Computed values

- AcKSeTe (space group No. 160), neutral Se on the Te site, supercell of 28 atoms: HSE06 calculated widest gap near the Fermi level 2.897 eV, calculated gap between filled and empty levels 2.897 eV
- ordered Al2Te2.5S0.5 (space group No. 8): HSE06 energy of mixing from Al2S3 and Al2Te3 in the I41md structure 0.829 meV/atom
- YSO (space group No. 64): PBEsol calculated band gap 1.0 eV
- In6P5As (space group No. 25), substitutional Ru on the In site (site 4 of 4), 1 out of 12: PBEsol (remark: doubtful) substitution energy 1.6 eV
- Al2Si2O7, (010) thin film, ~12 Å thick, indexed on the ordered crystal's axes, outermost Al replaced by Ga: r²SCAN ionization energy 7.7 eV
- Ni2CoTi2Si4 (space group No. 156), neutral Ni on the Co site, supercell of 36 atoms: r²SCAN density of states within about 0.4 eV of the Fermi level 0.257 states/eV per atom
- CaYNi4Si4 (space group Cmmm), Au substituting for Ni, 1 in 12: PBEsol density of states within about 0.4 eV of the Fermi level 0.613 states/eV per atom
- NiAuSb (space group No. 216): PBEsol (remark: without LO-TO splitting) highest zone-center phonon frequency 212 cm-1
- CuRh2W (100) (space group No. 139), t_film = 5.8 Å: r²SCAN surface energy 2.9 J/m2
- Al3PdCa2 (10-10) (space group No. 194), t_film = 4.8 Å: PBEsol density of states within about 0.2 eV of the Fermi level 0.949 states/eV per atom
- PtPd2Al (space group I4/mcm), (101) surface, 6.7 Å film: HSE06 density of states within about 0.2 eV of the Fermi level 0.381 states/eV per atom
- NaC4N3 (space group No. 2), substitutional O on the N site (site 1 of 3), 1 out of 18: r²SCAN substitution energy -1.1 eV
- AgZn2 (space group P63/mmc): PET-OMat-S (machine-learned potential) formation energy 0.0 eV/atom
- Al5Ni2Co5 (space group No. 5), neutral Co on the Ni site, supercell of 36 atoms: r²SCAN density of states within about 0.4 eV of the Fermi level 0.687 states/eV per atom, spin polarisation near the Fermi level -54.23 %, net spin moment of the cell 24.03 μB, largest spin moment on one atom 1.808 μB
- Sn4AuK3 (space group No. 59), neutral He in an interstitial position, 32 atoms per supercell, pure elements as reference: r²SCAN formation energy 0.2 eV
- In2YKI6 (space group No. 146), neutral I vacancy defect (4-fold site), 30 atoms per supercell, pure elements as reference: PBEsol formation energy 3.0 eV
- 2H-AlCuO2, substitutional As on the O site, 1 out of 16: r²SCAN+rVV10 net spin moment of the cell 1 μB, largest spin moment on one atom 0.206 μB
- CoTa3 (space group No. 223), substitutional Mn on the Ta site, 1 out of 24: SevenNet-0 (machine-learned potential) substitution energy 0.0 eV
- Y3Ca5S8 (space group No. 166), substitutional Pb on the Ca site (site 1 of 3), 1 out of 10: SOGGA11 (remark: doubtful: it includes the strain energy of another functional's geometry) substitution energy 3.5 eV
- PdCo6 (100) (space group No. 139), t_film = 3.8 Å: PBEsol net magnetic moment 1.6 μB/atom
- Y3AuZn2 (space group P4/mmm): PBEsol reflectance at 589 nm 57.26 %, refractive index at 589 nm 2.498, extinction coefficient at 589 nm 3.337, refractive index at 193 nm 1.518, extinction coefficient at 193 nm 2.097
- zinc-blende BePo (110) (space group No. 216), t_film = 10.3 Å: LAK (remark: doubtful: it includes the strain energy of another functional's geometry) surface energy 0.3 J/m2
- InB5N4As2 (space group No. 8), neutral B vacancy defect (site 1 of 5), 36 atoms per supercell, pure elements as reference: PBEsol formation energy 0.5 eV
- Ru2MnAs (110) (space group No. 225), t_film = 8.4 Å: PBEsol+DMFT largest lasting moment of a d shell in the paramagnet 3.893 μB, largest instantaneous moment of a d shell 3.997 μB